Computed values

[DFT (r2SCAN)] rhombohedral BiY₆O₁₂ (space group R3̄, No. 148): a = 9.911 angstrom, unit-cell edge length c = 9.341 angstrom
[hybrid DFT (HSE06)] orthorhombic MgBaF₄ (space group Cmc2₁, No. 36), Cl incorporated on the F sublattice (ClF) (site 3 of 4), 6.25% Cl substitution: a = 4.108 angstrom, lattice parameter b = 14.97 angstrom, unit-cell edge length c = 6.127 angstrom, ⟨dNN⟩ at the dopant site = 2.363 angstrom, ΔV_atom/V_atom = 6.174 %
[DFT (r2SCAN)] Pb2SnSTe2 (space group P-3m1): a = 4.453 angstrom, unit-cell edge length c = 10.88 angstrom, theoretical density = 7.290 g/cc, average nearest-neighbor distance = 3.100 angstrom, closest atom–atom distance = 3.029 angstrom
[DFT (r2SCAN)] rhombohedral Mo₂NbTaC₃ (space group R3m, No. 160): a = 3.115 angstrom, unit-cell edge length c = 29.75 angstrom